* intermetallic Ru2IrAg in #25: PET-OMAD-S (machine-learned potential) GH 96.10 GPa, Hill Young's modulus EH 256.6 GPa, Poisson's ratio νH in the Hill approximation 0.335, polycrystalline longitudinal sound velocity 5.148 km s⁻¹, polycrystalline transverse sound velocity 2.563 km s⁻¹, θD from the mean sound velocity 353.1 K
* ordered In0.5Al0.5P0.5Sb0.5 in #156, (10-10) in-plane biaxial strain of +2%: PW91 N(E) within ~0.2 eV of EF 0.083 states/eV per atom, strain energy per atom 7.179 meV per atom, mean in-plane stress σ∥ (positive = tensile) 1.941 GPa
* AuS2Sb in #160: PBEsol E_f 0.05 eV atom⁻¹
* VMo3Te2S6 in Pm, -0.8% uniaxial strain along [100]: r2SCAN+D3(BJ) lattice parameter a 5.902 Å, unit-cell parameter b 3.225 Å, c 12.71 Å, theoretical density 5.493 g/cm^3, mean nearest-neighbour distance 2.434 Å, shortest S–X distance (X in the first shell) 2.320 Å
* gallium aluminum nitride (Ga2AlN3) in #156, 33% unlike-species pairs, P3m1 ordering: PW91 (remark: doubtful: it includes the strain energy of another functional's geometry) E − E(P63mc ordering) -0.049 meV per atom
* ordered Sn0.5Ge0.5 in #166, (0001) in-plane biaxial strain of +1.5%: PBEsol ε⊥ (normal to the (0001) plane) -0.808 %
* gold tin antimonide (Au4SnSb) in #146, pressure: 8 GPa: r2SCAN N(E) within ~0.2 eV of EF 0.334 states/eV per atom
* stannite Cu2MnSnS4 in I-42m: RPBE theoretical bandgap 0.00 eV; vs experimental value: band gap = 1.59 eV (stannite, direct)
* niobium phosphide in #109, (110) in-plane biaxial strain of -1.5%: PBE volume per atom 15.6 A^3/atom
* ordered GaP0.25As0.75 in #156, pressure: 4.5 GPa: PW91 effective mass of electrons 0.10 mₑ; vs experimental value: GaP0.25As0.75 (alloy, F-43m): electron mass = 0.15 m_e (5.7e+18 carriers per cm³, 300 K, n-type, reflectivity and Faraday rotation)
* yttrium indium gallium nitride (YIn2Ga9N12) in #1, (010) in-plane biaxial strain of -1.5%: MACE-MPA-0 (machine-learned potential) strain energy per atom 4.805 meV per atom, mean in-plane stress σ∥ (positive = tensile) -4.091 GPa
* GaIn2PSb2 in #44: MACE-MPA-0 (machine-learned potential) compression modulus 49 GPa